Calculations on AlTaNi2 [P4/mmm] with PET-OMat-S (machine-learned potential) yield an incompressibility of 180 GPa.

With GGA-PBEsol, we obtain for Ta2W3Ti2 [R-3m] an incompressibility of 220 GPa.

With PET-OMAD-S (machine-learned potential), we obtain for AuCd5 [P2_1/m] (remark: doubtful: it relaxed to a cell whose proportions differ from the given one's by over 8%) an incompressibility of 71 GPa.

Calculations on W2CrMn [Fm-3m] with SevenNet-l3i5 (machine-learned potential) yield an incompressibility of 262 GPa.